Simulation summary

Task: estimate the MACE-MPA-0 (machine-learned potential) result for In5GaAs3Sb3 in P3m1, #156.
Answer: lowest q = 0 optical phonon frequency ν_opt (minus sign if imaginary) 23.39 cm^-1

Task: estimate the PET-OMAD-S (machine-learned potential) result for Hf2ZnC in Cmcm, #63.
Answer: modulus of rigidity (Hill average) 82.69 GPa, aggregate Young's modulus Y (VRH) 206.5 GPa, VRH Poisson's ratio 0.249, longitudinal wave speed cL in a polycrystal 4.581 km s⁻¹, transverse elastic wave velocity in the polycrystal 2.650 km s⁻¹ and elastic Debye temperature θD 352.6 K

Task: estimate the HSE06+BSE result for C2H7NS in Cc, #9 (pressurized to 3 GPa).
Answer: binding energy of the lowest Q = 0 exciton 0.985 eV, energy of the first bright exciton 4.463 eV and refractive index at 589 nm including excitonic effects 1.918

Task: estimate the GGA-PBEsol result for MnAg2 in C2/m, #12.
Answer: shortest Ag–neighbor distance in the first coordination shell 2.774 Å and d_max from Ag to its first coordination shell 2.902 Å